Calculated properties

| Compound | Space group | Theory | Density of states within about 0.4 eV of the Fermi level [states/eV per atom] | Spin polarisation near the Fermi level [%] | Largest spin moment on one atom [μB] |
|---|---|---|---|---|---|
| Co₄Pt₆Ni₂Cu₃Au | P1 | hybrid DFT (HSE06) | 0.299 | -19.32 | 2.271 |